scalar-relativistic LDA gives an isolated system of one neutral lithium atom and one neutral antimony atom (lowest state found, referenced to the free atoms) (remark: not checked against measurements) an interaction energy ΔE_int at 0.1 Å of 10191.2 eV, an interaction energy ΔE_int at 0.125 Å of 7032.5 eV, an interaction energy ΔE_int at 0.15 Å of 5129.5 eV, an interaction energy ΔE_int at 0.2 Å of 3053.7 eV, an interaction energy ΔE_int at 0.25 Å of 1954.8 eV and an interaction energy ΔE_int at 0.3 Å of 1296.6 eV. scalar-relativistic r²SCAN gives an isolated system of one neutral chlorine atom and one neutral technetium atom (lowest state found, referenced to the free atoms) (remark: not checked against measurements) an interaction energy ΔE_int at 0.6 Å of 768.1 eV, an interaction energy ΔE_int at 0.7 Å of 468.7 eV and an interaction energy ΔE_int at 0.8 Å of 291.4 eV.